Simulation summary

Formula & System & Theory & Remark & Result \\
\hline
the reaction WO2* → WO* + O* on Si-terminated tetragonal WSi2(112) precovered with 16.9 Si per nm² & 1.24 nm² cell & harmonic transition-state theory on rev-vdW-DF2 & this method missed its lab check on clean surfaces' barriers; the layer has a lower arrangement that the search missed; the surface itself rearranges & reactive sticking coefficient at 300 °C (log10) 0.0 \\
reaction SiH3N(CH3)2* → N(CH3)2* + SiH3* on Si-terminated NiSi2(111) precovered with 3.5 N(CH3)2 per nm² & 1.15 nm² cell & harmonic transition-state theory on RPBE//rev-vdW-DF2 & the layer rearranges into a higher form than its reference, and a lower one may exist; may be too fast, as any rise to the separated fragments isn't counted & log10 of the reactive sticking probability at 300 °C, assuming no blocking by the layer -34.4 \\
the reaction Si3H8* → SiH3SiHSiH3* + H* on Ni/Si-terminated NiSi(111) precovered with 6.9 Cl per nm² & 1.16 nm² cell & harmonic transition-state theory on optB88-vdW//rev-vdW-DF2 & the same calculation in rev-vdW-DF2 missed its lab check on clean surfaces' barriers; no saddle was found on the path & log10 of the reactive sticking probability at 300 °C, assuming no blocking by the layer -9.2 \\
reaction Ru(hfac)2(CO)2* → Ru(hfac)(CO)2* + hfac* on Ru(0001) precovered with 0.6 hfac per nm² & 1.59 nm² cell, hfac: hexafluoroacetylacetonate & harmonic transition-state theory on rev-vdW-DF2 & this method missed its lab check on clean surfaces' barriers; any barrier to entering the layer is left out; DFT didn't follow the whole path; may be too fast, as any rise to the separated fragments isn't counted & log10 of the reactive sticking probability at 300 °C, assuming no blocking by the layer 0.0 \\
dissociation of adsorbed NH$_3$ into adsorbed NH$_2$ and H on Mo(321) with 1.2 preadsorbed ethylbenzene molecules per nm² & 1.67 nm² cell, PhEt: ethylbenzene & harmonic transition-state theory on optB88-vdW//rev-vdW-DF2 & the same calculation in rev-vdW-DF2 missed its lab check on clean surfaces' barriers; any barrier to entering the layer is left out & log10 of the reactive sticking probability at 300 °C, assuming no blocking by the layer 0.0 \\
splitting of surface-bound HCHO into surface-bound CH$_2$ and O on the iridium (111) surface already carrying 1.9 ethylcyclopentadienyl ligands per square nanometer & 1.61 nm² cell & harmonic transition-state theory on rev-vdW-DF2 & this method missed its lab check on clean surfaces' barriers; any barrier to entering the layer is left out & log10 of the reactive sticking probability at 300 °C, assuming no blocking by the layer -4.2 \\
MoOCl$_4$* → MoCl$_4$* + O* on Cl-precovered, Si-terminated Mo$_3$Si(110) (7.4 Cl/nm²) & 1.35 nm² cell & harmonic transition-state theory on optB88-vdW//rev-vdW-DF2 & the same calculation in rev-vdW-DF2 missed its lab check on clean surfaces' barriers; the layer rearranges into a higher form than its reference, and a lower one may exist; any barrier to entering the layer is left out; may be too fast, as any rise to the separated fragments isn't counted & log10 of the reactive sticking probability at 300 °C, assuming no blocking by the layer -8.4 \\
reaction RhCp(CO)2* → RhCp(CO)* + CO* on Rh(100) & - & harmonic transition-state theory on RPBE//rev-vdW-DF2 & - & reactive sticking coefficient at 300 °C (log10) 0.0 \\
Co(CO)$_4$* → Co(CO)$_3$* + CO* on the (100) face of CoSi, Co/Si-terminated, with 3.4 CO nm⁻² preadsorbed & 1.17 nm² cell & harmonic transition-state theory on RPBE//rev-vdW-DF2 & only an estimate, as no saddle converged; may be too fast, as any rise to the separated fragments isn't counted & log10 of the reactive sticking probability at 300 °C, assuming no blocking by the layer -0.5 \\
Al(C$_2$H$_5$)$_3$* → Al(C$_2$H$_5$)$_2$* + C$_2$H$_5$* on the (110) face of IrAl, Al/Ir-terminated, with 3.9 C$_2$H$_5$ nm⁻² preadsorbed & 1.02 nm² cell & harmonic transition-state theory on r²SCAN+rVV10//rev-vdW-DF2 & the same calculation in rev-vdW-DF2 missed its lab check on clean surfaces' barriers; may be too fast, as any rise to the separated fragments isn't counted & log10 of the reactive sticking probability at 300 °C, assuming no blocking by the layer 0.0 \\
the reaction MoOCl4* → MoCl4* + O* on Si-terminated tetragonal MoSi2(112) precovered with 16.9 Si per nm² & 1.24 nm² cell & harmonic transition-state theory on rev-vdW-DF2 & this method missed its lab check on clean surfaces' barriers; the layer has a lower arrangement that the search missed; the surface itself rearranges; counts from the reactant's rearranged layer; only an estimate, as no saddle converged & reactive sticking coefficient at 300 °C (log10) 0.0 \\
SiHCl$_3$* → SiCl$_3$* + H* on Cl-precovered, Si-terminated NbSi$_2$(10-12) (9.1 Cl/nm²) & 1.53 nm² cell & harmonic transition-state theory on r²SCAN+rVV10//rev-vdW-DF2 & the same calculation in rev-vdW-DF2 missed its lab check on clean surfaces' barriers; the layer has a lower arrangement that the search missed; the surface itself rearranges; counts from the reactant's rearranged layer; the top may be too high, as its layer is in a higher form than the reactant's; the search may have missed a lower arrangement of the layer; may include a further rebuilding of the surface; may be too fast, as any rise to the separated fragments isn't counted & log10 of the reactive sticking probability at 300 °C, assuming no blocking by the layer -16.8 \\
Co(CH$_2$CHCH$_2$)(CO)$_3$* → Co(CH$_2$CHCH)(CO)$_3$* + H* on Cl-precovered, Si-terminated CoSi$_2$(111) (8.1 Cl/nm²) & 1.49 nm² cell & harmonic transition-state theory on RPBE//rev-vdW-DF2 & the barrier may be too high, as the path starts above the reactants' lowest state; the layer rearranges into a higher form than its reference, and a lower one may exist; may be too fast, as any rise to the separated fragments isn't counted & log10 of the reactive sticking probability at 300 °C, assuming no blocking by the layer -34.1 \\
reaction RhF6* → RhF5* + F* on Si-terminated MnP-type RhSi(011) (axes b < a < c) precovered with 3.8 N(CH3)2 per nm² & 1.58 nm² cell & harmonic transition-state theory on optB88-vdW//rev-vdW-DF2 & the same calculation in rev-vdW-DF2 missed its lab check on clean surfaces' barriers; the layer rearranges into a higher form than its reference, and a lower one may exist; any barrier to entering the layer is left out; may be too fast, as any rise to the separated fragments isn't counted & log10 of the reactive sticking probability at 300 °C, assuming no blocking by the layer 0.0 \\
reaction AlH(CH$_3$)$_2$* → AlH(CH$_3$)* + CH$_3$* on Al/Rh-terminated RhAl(110) precovered with 11.9 F per nm² & 1.01 nm² cell & harmonic transition-state theory on rev-vdW-DF2 & this method missed its lab check on clean surfaces' barriers; the layer has a lower arrangement that the search missed; the surface itself rearranges; may include a further rebuilding of the surface; may be too fast, as any rise to the separated fragments isn't counted & log10 of the reactive sticking probability at 300 °C, assuming no blocking by the layer 0.0 \\
Ti(CH$_3$CH(CH$_3$)O)4(ads) → Ti(CH$_3$CH(CH$_3$)O)3(ads) + CH$_3$CH(CH$_3$)O(ads) on C54-TiSi$_2$(111) (Si termination) precovered with 4.4 I atoms per nm² & 1.82 nm² cell & harmonic transition-state theory on rev-vdW-DF2 & this method missed its lab check on clean surfaces' barriers; the surface itself rearranges; the layer rearranges into a higher form than its reference, and a lower one may exist; any barrier to entering the layer is left out; only an estimate, as no saddle converged; may be too fast, as any rise to the separated fragments isn't counted & log10 of the reactive sticking probability at 300 °C, assuming no blocking by the layer -9.4 \\
the reaction SiH3Cl* → SiH3* + Cl* on Si-terminated TaSi2(10-12) precovered with 3.9 N(CH3)2 per nm² & 1.53 nm² cell & harmonic transition-state theory on optB88-vdW//rev-vdW-DF2 & the same calculation in rev-vdW-DF2 missed its lab check on clean surfaces' barriers; the layer rearranges into a higher form than its reference, and a lower one may exist & log10 of the reactive sticking probability at 300 °C, assuming no blocking by the layer -10.6 \\
decomposition of surface-bound CH$_3$CHCH$_2$ to surface-bound CH$_2$CHCH$_2$ and H on Si-terminated PtSi(011) (b < a < c) bearing an Pt precoverage of 12.7 per nm² & 1.58 nm² cell & harmonic transition-state theory on RPBE//rev-vdW-DF2 & the layer has a lower arrangement that the search missed; the surface itself rearranges; counts from the reactant's rearranged layer; the layer is metastable & reactive sticking coefficient at 300 °C (log10) -7.3 \\
the reaction HCl* → Cl* + H* on Al-terminated Al3Ta(110) precovered with 9.3 C per nm² & 1.4 nm² cell & harmonic transition-state theory on optB88-vdW//rev-vdW-DF2 & the same calculation in rev-vdW-DF2 missed its lab check on clean surfaces' barriers; the layer has a lower arrangement that the search missed; the barrier may be far too high, as the path may not begin at the reactant's lowest pose; the surface itself rearranges; the layer rearranges into a higher form than its reference, and a lower one may exist; the search may have missed a lower arrangement of the layer; may include a further rebuilding of the surface; any barrier to entering the layer is left out & log10 of the reactive sticking probability at 300 °C, assuming no blocking by the layer -2.6 \\
the reaction Sc(acac)3* → Sc(acac)2* + acac* on Al/Sc-terminated Al3Sc(111) precovered with 15.3 Al per nm² & 2.03 nm² cell, acac: acetylacetonate & harmonic transition-state theory on optB88-vdW//rev-vdW-DF2 & the same calculation in rev-vdW-DF2 missed its lab check on clean surfaces' barriers; the barrier may be far too high, as the path may not begin at the reactant's lowest pose; the surface itself rearranges; DFT didn't follow the whole path; may be too fast, as any rise to the separated fragments isn't counted & reactive sticking coefficient at 300 °C (log10) 0.0 \\
the reaction Cu(hfac)(vtms)* → Cu(hfac)* + vtms* on Al-terminated θ-CuAl2(001) precovered with 5.5 C2H5 per nm² & 1.83 nm² cell, hfac: hexafluoroacetylacetonate, vtms: vinyltrimethylsilane, SiC5H12 & harmonic transition-state theory on optB88-vdW//rev-vdW-DF2 & the same calculation in rev-vdW-DF2 missed its lab check on clean surfaces' barriers; the surface itself rearranges; no saddle was found on the path; may be too fast, as any rise to the separated fragments isn't counted & log10 of the reactive sticking probability at 300 °C, assuming no blocking by the layer -4.2 \\
reaction C2H2* → 2 CH* on Ru/Si-terminated CsCl-type RuSi(110) precovered with 14.4 Si per nm² & 0.97 nm² cell & harmonic transition-state theory on RPBE//rev-vdW-DF2 & the barrier may be too high, as the path starts above the reactants' lowest state; the surface itself rearranges & reactive sticking coefficient at 300 °C (log10) -6.3 \\